DFT results

- HfO2 (Pca21), Sr on Hf's site next to Ta on Hf's site: HSE06 total magnetization for charge state q = -1 0 Bohr magnetons, total magnetization for charge state q = -2 1 Bohr magnetons